PET-OMAD-S (machine-learned potential) gives orthorhombic MgCd2Zn2Te5 (space group Imm2) (under biaxial strain of +1% in the (001) plane) a volume of 32 A^3/atom. rev-vdW-DF2 predicts that trigonal PbSiCSn (space group P3m1) (P = 4 GPa) has a volume of 19 A^3/atom. DFT (PBE) gives hexagonal C3Sn3N8 (space group P-6) (P = 10 GPa) a cell parameter a of 7.474 Å, a c lattice constant of 2.902 Å, a ρ of 5.964 g/cm³ and a mean nearest-neighbor separation of 1.630 Å. GW (G0W0 from PBE) gives tetragonal HfTiZr2O8 (space group I-42m) (+2.25% biaxial strain parallel to (001), zero out-of-plane strain) a theoretical band gap Eg of 5.2 eV. r2SCAN meta-GGA predicts that rhombohedral Cd3ZnS3Se (space group R3m) has a formation enthalpy of -0.8 eV/atom. DFT (PBEsol) predicts that orthorhombic CrMnO4 (space group Cmmm) (P = 10 GPa) has a cell parameter a of 6.124 Å, a b-axis length of 6.127 Å, a c lattice constant of 2.825 Å, a ρ of 5.356 g/cm³, a mean nearest-neighbor separation of 1.855 Å and a shortest center-to-vertex distance in the O coordination polyhedron of 1.853 Å. rev-vdW-DF2 gives HfZr2S6 (space group P-3m1) a theoretical lowest direct bandgap of 1.444 eV. DFT (PBE) predicts that Ba2BiTaO6 (space group P4/mmm) (at 6 GPa) has a density of states within about 0.2 eV of the Fermi energy of 0.096 states/eV per atom. DFT (PBEsol) gives thortveitite-type Mg2As2O7 (under uniaxial strain of -0.8% in the [100] direction) an E_strain of 0.258 meV/atom and a tension-positive uniaxial stress of -0.701 GPa. DFT (PBE) gives orthorhombic Fe2GaO4 (space group Imma) (under biaxial strain of +2.4% in the (001) plane) a volume of 11 A^3/atom. PET-OMAD-S (machine-learned potential) gives rhombohedral BiRuO3 (space group R3c) (under biaxial strain of -2.4% in the (0001) plane) a volume of 12 A^3/atom. PBE0@PBE predicts that a 2D sheet of Sb4SeTe5 has a theoretical lowest direct bandgap of 1.809 eV. PET-OMat-S (machine-learned potential) gives monoclinic Hf2CN (space group C2/m) (under uniaxial strain of -1% in the [100] direction) a volume of 12 A^3/atom. rev-vdW-DF2 gives LuZn3PAs2 (space group P-6m2) (+1% uniaxial strain along [0001]) a hole effective mass (harmonic mean over directions) of 0.112 mₑ, an E_strain of 1.086 meV/atom and a tension-positive uniaxial stress of 1.345 GPa. optB88-vdW predicts that a 2D sheet of GeTe has an electron affinity of 3.6 eV. DFT (PBE) predicts that monoclinic CoPt3Ge2Si2 (space group Pm) has a ρ of 11.59 g/cm³, a mean nearest-neighbor separation of 2.406 Å, a cell parameter a of 5.546 Å, a b-axis length of 3.603 Å, a c lattice constant of 6.064 Å and a β (conventional cell) of 90.11 degrees. HSE06@PBE gives monoclinic WMoO6 (space group P2_1) (+2.25% strain along [100], no Poisson relaxation) a theoretical band gap Eg of 3.0 eV. DFT (PBE) predicts that ordered chalcopyrite ZnSnP2 has an electron effective mass m* of 0.07 mₑ. r2SCAN+rVV10 gives tetragonal FePdCo2 (space group I4/mmm) (under biaxial strain of +2.4% in the (001) plane) a density of states within about 0.2 eV of the Fermi energy of 0.730 states/eV per atom, a Fermi velocity averaged over the Fermi surface of 3.949 10⁵ m/s, a DOS spin polarization near EF of -66.44 % and a largest single-site spin moment (m_max) of 3.047 μ_B. LAK gives trigonal CdAs2O6 (space group P-31m) a theoretical band gap Eg of 3.1 eV. MACE-MPA-0 (machine-learned potential) gives cubic WMn (space group Pm-3m) a K0 of 233 GPa. DFT (PBEsol) predicts that TiCr3Al2C2 (space group P3m1) (+2% uniaxial strain along [11-20]) has a cell parameter a of 2.874 Å, a c lattice constant of 12.75 Å, a ρ of 5.073 g/cm³, a mean nearest-neighbor separation of 2.132 Å, a shortest center-to-vertex distance in the C coordination polyhedron of 1.940 Å and a distance from carbon to the furthest atom in its first coordination sphere of 2.069 Å. MACE-MPA-0 (machine-learned potential) gives Ti3NbSi2Ge2 (space group Pmmm) (at 16 GPa) a volume of 14 A^3/atom. DFT (PBEsol) gives trigonal Hf3SnC2 (space group P-3m1) a volume of 18 A^3/atom. r2SCAN+rVV10 gives tetragonal Pd3Bi2AlCl2 (space group I-4m2) a density of states within about 0.2 eV of the Fermi energy of 0.293 states/eV per atom. WC gives trigonal BeZnO2 (space group P3m1) (under biaxial strain of -0.75% in the (0001) plane) a theoretical lowest direct bandgap of 2.050 eV. vdW-DF2 predicts that orthorhombic NbVO4 (space group Cmmm) has a D(EF) of 0.615 states/eV per atom, a DOS spin polarization near EF of 88.66 % and a largest single-site spin moment (m_max) of 1.702 μ_B. MACE-MPA-0 (machine-learned potential) gives rhombohedral AgCrSeTe (space group R3m) (under biaxial strain of +1.5% in the (0001) plane) a volume of 29 A^3/atom. DFT-LDA gives rhombohedral Ge7C (space group R3) a K0 of 79 GPa. PBE0@PBE gives cubic MgCaAl4O8 (space group F-43m) a theoretical lowest direct bandgap of 7.226 eV. PET-OMat-S (machine-learned potential) predicts that orthorhombic Sr2CuO3 (space group Immm) (+1.5% biaxial strain parallel to (001), zero out-of-plane strain) has an E_strain of 4.134 meV/atom and an average of the two in-plane principal stresses (tension taken as positive) of 2.852 GPa. PET-MAD-S 1.6 (machine-learned potential) gives Ti3Mo3C2N4 (space group P-3m1) (remark: without LO-TO splitting) a highest-frequency Γ mode without LO–TO splitting of 684 cm-1.